Q: What does PET-OMAD-S (machine-learned potential) give for Ti2Rh2AsP (P-4m2)?
A: The Debye characteristic temperature from elastic data is 382.4 K.

Task: estimate the GGA-PBEsol result for Nb₄W₃ (No. 8).
Answer: Debye characteristic temperature from elastic data 317.0 K

Task: estimate the PET-OMAD-S (machine-learned potential) result for Pd₇Au₂ (No. 12).
Answer: Debye characteristic temperature from elastic data 227.6 K

Q: What does r²SCAN give for V₂FeGa (No. 40)?
A: The Debye characteristic temperature from elastic data is 536.9 K.

Task: estimate the GGA-PBEsol result for V₅Ru₂ (No. 12).
Answer: Debye characteristic temperature from elastic data 517.5 K

Q: What does GGA-PBEsol give for SrCaScAgTe4 (P2/m)?
A: The Debye characteristic temperature from elastic data is 210.0 K.

Task: estimate the PET-OMat-S (machine-learned potential) result for V₂OH₂F₂ (No. 15).
Answer: Debye characteristic temperature from elastic data 462.2 K

Q: What does GGA-PBEsol give for Pb3S2Se (Immm)?
A: The Debye characteristic temperature from elastic data is 220.8 K.

Task: estimate the GGA-PBEsol result for Zr2AuAg (I4/mmm).
Answer: Debye characteristic temperature from elastic data 234.7 K

Task: estimate the HSE result for Sc3C (Immm).
Answer: Debye characteristic temperature from elastic data 490.7 K

Q: What does GGA-PBEsol give for RhPt₃In (No. 63)?
A: The Debye characteristic temperature from elastic data is 280.8 K.

Task: estimate the PET-OMat-S (machine-learned potential) result for Ir₂CuPd (No. 22).
Answer: Debye characteristic temperature from elastic data 340.4 K

Task: estimate the GGA-PBEsol result for Ca2Ga3Al (Cm).
Answer: Debye characteristic temperature from elastic data 354.9 K

Task: estimate the GGA-PBEsol result for LaAg2Zn (R-3m).
Answer: Debye characteristic temperature from elastic data 212.7 K

Q: What does GGA-PBEsol give for MgZnSe₂ (No. 122)?
A: The Debye characteristic temperature from elastic data is 251.2 K.

Q: What does DFT-LDA give for SrCa₂O₃ (No. 164)?
A: The Debye characteristic temperature from elastic data is 587.1 K.

Q: What does EAM (force field) give for Pt₅PdCo₂Ni₄ (No. 44)?
A: The Debye characteristic temperature from elastic data is 280.3 K.

Q: What does GGA-PBEsol give for Al₂SnTe (No. 122)?
A: The Debye characteristic temperature from elastic data is 252.2 K.

Task: estimate the MACE-MPA-0+D3(BJ) (machine-learned potential) result for Ga5NPAs3 (Imm2).
Answer: Debye characteristic temperature from elastic data 310.3 K

Task: estimate the SevenNet-0 (machine-learned potential) result for SrGaNbO₅ (No. 15).
Answer: Debye characteristic temperature from elastic data 433.4 K

Q: What does GGA-PBEsol give for Pd₃Te₄ (No. 12)?
A: The Debye characteristic temperature from elastic data is 206.6 K.

Q: What does r²SCAN give for Cd₂BiSbO₆ (No. 146)?
A: The Debye characteristic temperature from elastic data is 326.4 K.

Q: What does GGA-PBEsol give for Ti₂VSi₂Ge (No. 65)?
A: The Debye characteristic temperature from elastic data is 423.4 K.

Task: estimate the r²SCAN result for SnPbTi2O6 (I4mm).
Answer: Debye characteristic temperature from elastic data 362.9 K

Q: What does MACE-MPA-0 (machine-learned potential) give for B₃PAsSb (No. 8)?
A: The Debye characteristic temperature from elastic data is 479.5 K.

Task: estimate the GGA-PBEsol result for LiCdInTe₂Se (No. 1).
Answer: Debye characteristic temperature from elastic data 164.7 K

Q: What does HSE give for SrCaAs₂P₄ (No. 1)?
A: The Debye characteristic temperature from elastic data is 325.9 K.

Task: estimate the SOGGA result for HfZrSiGeO₈ (No. 119).
Answer: Debye characteristic temperature from elastic data 588.0 K

Q: What does HSE give for NaLiMgCoF6 (R3)?
A: The Debye characteristic temperature from elastic data is 491.7 K.

Task: estimate the GGA-PBEsol result for Mg5Rh6Cu (Immm).
Answer: Debye characteristic temperature from elastic data 396.5 K

Task: estimate the r²SCAN result for BaSrCoVO₆ (No. 216).
Answer: Debye characteristic temperature from elastic data 619.4 K

Q: What does EAM (force field) give for Mg₂Pd₅Ag₅ (No. 12) (remark: doubtful: it relaxed to a cell whose proportions differ from the given one's by over 8%)?
A: The Debye characteristic temperature from elastic data is 227.8 K.